1. Fe1 H8 Mg2 Sr1 in P-3m1, trigonal, (10-10) face, 3.9 Å slab: GGA-PBE (remark: doubtful) specific surface energy 0.49 J m-2
2. WMoN2 in Pmm2, (100) surface, 12.8 Å film: PET-OMAD-S (machine-learned potential) specific surface energy 1.95 J m-2
3. cristobalite-like BAsO4, (100) face, 4.6 Å slab: r²SCAN specific surface energy 1.66 J m-2
4. TiW2 in Fmmm, (100) surface, 7.8 Å film: GGA-PBE (remark: doubtful: it includes the strain energy of another functional's geometry) specific surface energy 3.08 J m-2
5. NaCl-type AgCl, (001) face, 13.6 Å slab: MACE-MPA-0+D3(BJ) (machine-learned potential) specific surface energy 0.37 J m-2
6. Si1 Ti1 in Cmmm, orthorhombic, (010) face, 8.3 Å slab: PBE+rVV10L (remark: doubtful: it includes the strain energy of another functional's geometry) specific surface energy 1.42 J m-2
7. N3 Ti2 Zr1 in P-3m1, trigonal, (10-10) face, 5.3 Å slab: GGA-PBEsol specific surface energy 2.98 J m-2
8. Lu1 Ni3 Sb3 Y2 in P3m1, trigonal, (11-20) face, 9.0 Å slab: GGA-PBE specific surface energy 1.25 J m-2
9. Co2 Sb1 in P4/nmm, tetragonal, (100) face, 9.3 Å slab: GGA-PBEsol specific surface energy 1.55 J m-2
10. Hf1 N3 Ti1 Zr1 in Imm2, orthorhombic, (010) face, 6.7 Å slab: PET-MAD-S 1.6 (machine-learned potential) specific surface energy 1.42 J m-2
11. orthorhombic NiGe in Pnma, orthorhombic, (100) face, 5.4 Å slab: SevenNet-0 (machine-learned potential) specific surface energy 1.21 J m-2
12. S1 Se1 Sn1 in Imma, orthorhombic, (110) face, 8.0 Å slab: PET-MAD-S 1.6 (machine-learned potential) specific surface energy 0.35 J m-2
13. WC-type NbN in P-6m2, hexagonal, (11-20) face, 8.9 Å slab: GGA-PBE specific surface energy 2.86 J m-2
14. clinopyroxene MgGeO3 in C2/c, (001) surface, 7.7 Å film: MACE-MPA-0 (machine-learned potential) specific surface energy 1.21 J m-2
15. Li1 P1 S4 Zn1 in I-4, tetragonal, (100) face, 14.3 Å slab: PET-OMat-S (machine-learned potential) specific surface energy 0.24 J m-2
16. Bi1 K1 S2 in R-3m, rhombohedral, (10-10) face, 4.8 Å slab: GGA-PBE specific surface energy 0.35 J m-2
17. Al2 In1 O6 Sc1 in P2_1/c, monoclinic, (010) face, 7.7 Å slab: GGA-PBEsol specific surface energy 1.21 J m-2
18. C4 Mg3 Ni1 in Immm, orthorhombic, (010) face, 8.6 Å slab: SevenNet-0 (machine-learned potential) specific surface energy 0.90 J m-2
19. zinc-blende ZnSe in F-43m, cubic, (110) face, 5.9 Å slab: revPBE (remark: doubtful: it includes the strain energy of another functional's geometry) specific surface energy 0.21 J m-2 [observed: surface energy = 0.6 J/m² ((110) face, fracture energy, fracture experiments)]
20. Al1 As3 Ga1 In1 in P3m1, trigonal, (11-20) face, 8.3 Å slab: PBEsol+D3 (remark: doubtful: it includes the strain energy of another functional's geometry) specific surface energy 0.77 J m-2
21. D0a Cu3Al, (001) face, 9.0 Å slab: GGA-PBE specific surface energy 1.29 J m-2
22. Mg1 N2 Si1 in R3m, rhombohedral, (11-20) face, 4.6 Å slab: GGA-PBE specific surface energy 1.25 J m-2
23. Mg1 S2 Se2 Zn3 in P3m1, trigonal, (11-20) face, 6.0 Å slab: PBEsol+D3 (remark: doubtful: it includes the strain energy of another functional's geometry) specific surface energy 0.70 J m-2
24. Co1 Ge1 Ni1 Si1 in Pmn2_1, orthorhombic, (010) face, 10.7 Å slab: GGA-PBE specific surface energy 2.05 J m-2
25. O4 Ru1 V1 in P2_1/c, monoclinic, (010) face, 4.8 Å slab: GGA-PBEsol specific surface energy 1.08 J m-2
26. rock-salt YS in Fm-3m, (001) surface, 5.5 Å film: r²SCAN specific surface energy 0.60 J m-2
27. Hg3 Se2 Te2 Zn1 in Cm, monoclinic, (010) face, 6.6 Å slab: r²SCAN+rVV10 (remark: doubtful: it includes the strain energy of another functional's geometry) specific surface energy 0.31 J m-2
28. Cd1 O2 Zn1 in Pmc2_1, orthorhombic, (010) face, 18.0 Å slab: MACE-MPA-0+D3(BJ) (machine-learned potential) specific surface energy 1.01 J m-2
29. ZnGeCSe in R3m, (11-20) surface, 5.3 Å film: vdW-DF2 (remark: doubtful: it includes the strain energy of another functional's geometry) specific surface energy 0.41 J m-2
30. Mg1 O2 Zn1 in Pmmn, orthorhombic, (010) face, 8.5 Å slab: GGA-PBEsol specific surface energy 0.88 J m-2
31. Co2 Fe3 Ni1 in P4/mmm, tetragonal, (110) face, 4.0 Å slab: EAM (force field) specific surface energy 1.69 J m-2
32. rock-salt CdO, (001) face, 11.6 Å slab: WC (remark: doubtful: it includes the strain energy of another functional's geometry) specific surface energy 0.63 J m-2 [observed: CdO (Fm-3m): mean surface energy = 0.5 J/m² (rough surface enthalpy from heat of dissolution of powder, heat of solution calorimetry)]